formula, theory, remark, Q = E_f + E_m along [-111] (E_f = 0 if no defect must form) [eV], Q = E_f + E_m along [1-45] (E_f = 0 if no defect must form) [eV], "activation energy difference relative to bulk diffusion, along the easiest direction [eV]", "activation energy in the easiest direction minus the bulk value, plus the segregation energy [eV]"
P diffusion along the Σ7(321)[-111] STGB in fcc Ir, RPBE, the same calculation in r2SCAN missed its lab check, 1.58, 2.21, -0.47, -2.29